Calculated properties

HSE06 gives Au_{Si} in β-SiC (3C polytype, charge -2, spin 1/2, about Cs symmetry, nucleus: C with 3 Si at 1.82 to 1.84 Å and 1 Au at 2.14 Å, with the most spin) a smallest-magnitude principal component of the carbon-13 HFC tensor of 9.35 MHz, a ¹³C hyperfine tensor eigenvalue with the second-largest absolute value of 9.47 MHz, a largest-magnitude principal value of the ¹³C hyperfine tensor of 97.4 MHz and a core spin-polarisation contribution to the ¹³C Fermi contact term of -34.3 MHz.

HISS + transition-state theory with r2SCAN prefactors gives O_i defect in amorphous In-Ga-Zn oxide, cation ratio In:Ga:Zn = 10:1:1 (site average) (remark: a learned potential made the glass; not checked against measurements; it may sooner change its charge at most sites; a lower hop is often missed) a lg of the lowest-barrier O-O bond exchange rate to another O pair in s⁻¹, charge 0, at 100 °C of -11.3, a lg of the lowest-barrier O-O bond exchange rate to another O pair in s⁻¹, charge 0, at 250 °C of -4.3 and a lg of the lowest-barrier O-O bond exchange rate to another O pair in s⁻¹, charge 0, at 400 °C of -0.4.

transition-state theory on r2SCAN+rVV10 with PBEsol's prefactor predicts that P/Hf(0001) (single adatom) (remark: this method missed its lab check on barriers; the program warned about an electronic state; the slab's magnetism may be an artefact) has a hop frequency per pathway in the easiest direction at 25 °C of 2.1e+09 s⁻¹, a hop frequency per pathway in the easiest direction at 100 °C of 9.8e+09 s⁻¹, a hop frequency per pathway in the easiest direction at 250 °C of 5.7e+10 s⁻¹ and a hop frequency per pathway in the easiest direction at 400 °C of 1.5e+11 s⁻¹.

one-shot HSE06 on r2SCAN+rVV10 orbitals and geometries gives a substrate-free ZrO2 film 6 cation layers thick, cut parallel to the (-111) plane of the monoclinic P21/c crystal (with 2 H2O taken up on each face, doped with 1 Ge for Zr per 44 Å² cell, dopants in the second cation layer) (remark: not checked against measurements; sensitive to the arrangement of H; the k-mesh can miss a band edge) a dopant-side surface ionization potential of 7.29 eV, a far-side ionization potential (IP) of 7.28 eV, a surface electron affinity on the side of the slab closer to the dopants of 2.12 eV, an electron affinity (EA) at the face farther from the dopants of 2.12 eV and a calculated energy gap (counting any surface states) of 5.2 eV.

HISS gives the (In_{Zn}–H_{i}) defect complex in ZnO (total magnetization (μB): 1 for q = +1, 0 for q = 0, metastable minimum for q = 0) (remark: one charge is never the lowest (negative U); the pair isn't bound at some charges; such values missed their lab check) a FWHM at 0 K of the luminescence from hole capture by a centre of charge 0 of 0.44 eV.

r2SCAN+rVV10 gives the band of the antisymmetric C-H stretch of CH3 bonded to C (4 modes per cell) at the reacting site after the step AlMe2(OiPr) → AlMe(OiPr)* + Me* on bare Mo(110) surface (cell area 1.1 nm²) (remark: such values missed their lab check in r2SCAN+rVV10; the product may have lower forms) an intensity-weighted average harmonic wavenumber of 3081 1/cm, a band position with Morse anharmonic correction of 2952 1/cm and an ω_harm (D in place of H) of 2280 1/cm.

r2SCAN+rVV10//rev-vdW-DF2 gives the dissociation step *CH3C → *CH3 + *C on the (110) facet of CoAl terminated by both Al and Co (remark: not checked against measurements; the slab's lower magnetic state isn't used) an energy change of the surface reaction, each species adsorbed on its own of 0.26 eV.

rev-vdW-DF2//r2SCAN+rVV10 predicts that the etch step (*Si)3Si(CH3) + HF(g) + H2O(g) → (*Si)2SiF(CH3) + *SiH + H2O(g) (HF breaking the Si-Si back bond, with H2O as the proton's relay) on Si(111), with one CH3 on each top Si atom (1.15 nm² cell) (remark: not checked against measurements) has an E(separated products) − E(separated reactants) at the best site found of 0.05 eV.

rev-vdW-DF2 predicts that HCN adsorbed on Si-terminated Mo3Si(110) precovered with 11.8 N per nm² (1.35 nm² cell) (remark: this method missed its lab check on clean surfaces; the surface itself rearranges; the layer rearranges into a higher form than its reference, and a lower one may exist; the layer has a lower arrangement that the search missed; may include a further rebuilding of the surface) has an adsorption energy E_ads (negative = bound) of -1.46 eV and an adsorption energy difference from the bare surface (positive if weaker) of 0.09 eV.

LC-ωPBE-D3(BJ)/SMD//B3LYP-D4 predicts that the aqueous cleavage of the Si-Si bond of SiH2(OH)-Si(SiH3)2GeH3 (a cluster model of SiGe) by HF2⁻ (3 further explicit waters, etchant at 1 mol/L, associative path) (remark: this method missed its lab check; no saddle was found, so a constrained structure stands in for it) has a Gibbs free energy of the first transition state (Si-F bond formation) relative to the separated reactants at 25 °C of 57.3 kJ/mol and a ΔG(separated reactants → TS2) for Si–Si bond cleavage at 25 °C of 59.1 kJ/mol.

transition-state theory with Eckart tunneling on PW6B95-D3(BJ)//ωB97X-D3(BJ) predicts that the gas-phase addition MoOCl4 + H2S → Mo(OH)(SH)Cl4 (remark: not checked against measurements; may be far slower at low pressure) has a log10 of the bimolecular rate constant in cm³/(molecule·s) at 100 °C (high-pressure limit) of -30.4, a log10 of the bimolecular rate constant in cm³/(molecule·s) at 200 °C (high-pressure limit) of -26.9, a log10 of the bimolecular rate constant in cm³/(molecule·s) at 300 °C (high-pressure limit) of -24.5 and a log10 of the bimolecular rate constant in cm³/(molecule·s) at 400 °C (high-pressure limit) of -22.8.

HSE06 ΔSCF on r2SCAN+rVV10 geometries predicts that an O atom (in C2H6ClO3Si; bonded to O and C; accepting an H bond from O) of the adsorbed product of the step O-SiMe2Cl* + O3 → O-SiMeCl(OOOMe)* (earlier: SiMe2Cl2 binds at O-H and loses Cl as HCl) on low-cristobalite SiO2 (101) facet terminated by single silanols at 4.9/nm² (0.61 nm⁻² coverage) (remark: its lab check passed, but had no case like this; the product may have lower forms; less sure, as electrons probably drifted into a level that the hole pulls down) has an O 1s binding energy (referenced to the vacuum level of the adsorbate-free surface, calibrated to one measured line) of 540.10 eV and an O 1s binding energy shift relative to the substrate peak of 2.15 eV.